First-principles data

Calculations on Bi₄S₄ICl₃ [P3m1, trigonal] with HSE06+D3(BJ) yield a formation energy per atom of -0.71 eV/atom. With DFT (r2SCAN), we obtain for PtV [P2₁/m, monoclinic] a mean bond length between the Pt site and its 12 nearest neighbours of 2.712 Å. Calculations on NiTeSe [P3m1, trigonal] with DFT (r2SCAN) yield a bulk resistivity at room temperature of 23.9 μΩ·cm. Calculations on Sc₂SiTe [R-3m, rhombohedral] (under biaxial strain of +2% in the (10-10) plane, other dimensions fixed) with DFT (r2SCAN) yield a density of states within about 0.2 eV of the Fermi energy of 0.151 states/eV per atom, a Fermi velocity averaged over the Fermi surface of 5.279 10⁵ m/s, an E_strain of 9.381 meV atom⁻¹ and an average in-plane stress (tensile positive) of 3.133 GPa. With DFT (r2SCAN), we obtain for BaSrSbCl [R3m] a hole effective mass (harmonic mean over directions) of 0.650 m_e. With WC, we obtain for PdPt₆Mg [Fm-3m, cubic] a formation energy per atom of -0.33 eV/atom. Calculations on CuCrTe₄ [P2/m, monoclinic] (under biaxial strain of +3% in the (100) plane, other dimensions fixed) with DFT (r2SCAN) yield a density of states within about 0.2 eV of the Fermi energy of 0.276 states/eV per atom, a spin polarization near EF of -10.86 %, a largest local magnetic moment (spin contribution) of 3.280 Bohr magnetons, an E_strain of 13.82 meV atom⁻¹ and an average in-plane stress (tensile positive) of 2.575 GPa. With DFT (PBEsol), we obtain for InZn₂CuSr [Imm2, orthorhombic] a V/N of 20.5 Å^3/atom. Calculations on ScZnRhO4 [Imma] (+1.5% biaxial strain in the (100) plane) with DFT (PBEsol) yield a lowest Γ-point phonon frequency excluding acoustic modes (imaginary reported as negative) of 102.2 1/cm. Calculations on V₂Ni₂ZnO₈ [Cmce, orthorhombic] with N12 yield a largest local magnetic moment (spin contribution) of 1.443 Bohr magnetons and a formation energy referenced to the Cmce phases of Zn₃V₂O₈ and Ni₃V₂O₈ of 3.565 meV atom⁻¹. With hybrid DFT (HSE06), we obtain for Sn₃Ag [P4/mmm, tetragonal] a compression modulus of 60 GPa. With DFT (PBEsol), we obtain for LaTi2Si4 [I4/mmm] (remark: without LO-TO splitting) a highest-frequency Γ mode without LO–TO splitting of 360 1/cm. With PET-MAD-S 1.6 (machine-learned potential), we obtain for Ta₄SbAs₇ [P1, triclinic] a V/N of 18.7 Å^3/atom. With MACE-MPA-0 (machine-learned potential), we obtain for ZrAuCuAl [F-43m] a V/N of 16.9 Å^3/atom. With DFT (r2SCAN), we obtain for Zn₅MgS₄Se₂ [P3m1, trigonal] (-2% isotropic strain within the (0001) plane) an E_strain of 7.628 meV atom⁻¹ and an average in-plane stress (tensile positive) of -2.975 GPa. Calculations on InGeGaTe₃ [I4mm, tetragonal] with hybrid DFT (HSE06) yield a computed band-gap energy of 0.00 eV.